At the CHGNet 0.3.0 (machine-learned potential) level, goethite (HFeO₂) in Pnma, #62 (+0.75% (001) biaxial strain) (remark: not the ground state) shows a strain-induced change in total energy of 0.622 meV atom⁻¹ and an average of the two in-plane principal stresses (tension taken as positive) of 1.377 GPa.
According to PBE, InGaAl2N4 in P3m1 (+2% biaxial strain in the (0001) plane, other dimensions held) has a mean nearest-neighbour (NN) spacing of 1.962 Å, a shortest Al nearest-neighbour distance of 1.895 Å and a longest Al–X distance (X = first-shell neighbor) of 1.993 Å.
At the PBE+D3(BJ) level, HfZrSe4 in C2/m (-3% uniaxial strain along [100]) shows a calculated Eg of 0.00 eV.
According to PBE, CuAgMg in Imma, #74 (remark: doubtful: the cell isn't fully relaxed) has a formation energy of -0.07 eV/atom.
At the HSE06@PBE level, TaY₃O₇ in Cmcm, #63 (under an applied pressure of 4 GPa) shows a calculated Eg of 5.44 eV.
According to HSE06@PBE, N-phase NbNaO₃ (+1.5% strain along [0001], no Poisson relaxation) has a calculated Eg of 4.76 eV. As measured, unstrained NbNaO3 (Pbcm) has a band gap of 3.4 eV (approximate typical value).
At the SCAN level, AuCa₆SiN₂ in Fm3̄m, #225 shows a calculated Eg of 0.00 eV.
At the PBEsol0 level, PbAs2S4 in Pnma (+1.5% biaxial strain in the (010) plane) shows a calculated Eg of 2.13 eV.
At the MACE-MPA-0 (machine-learned potential) level, CdHgCa2S4 in P3m1 shows a formation energy of -1.13 eV/atom.
At the PET-OMat-S (machine-learned potential) level, Co₄CdO₅ in I4̄m2, #119 shows an arithmetic mean of the Voigt and Reuss shear moduli of 26.95 GPa, a VRH-averaged elastic modulus E of 75.07 GPa, a stiffness matrix element C11 of 177.3 GPa, a stiffness matrix element C12 of 76.72 GPa, a stiffness matrix element C13 of 108.7 GPa and a stiffness matrix element C33 of 119.4 GPa.
According to PBE, CrNbGe in P6̄2m, #189 (remark: doubtful: it includes the strain energy of another functional's geometry) has a formation energy of -0.27 eV/atom.
According to AM05, ordered TaVGe₀.₅Si₃.₅ in Imm2, #44 has a formation energy of -0.49 eV/atom.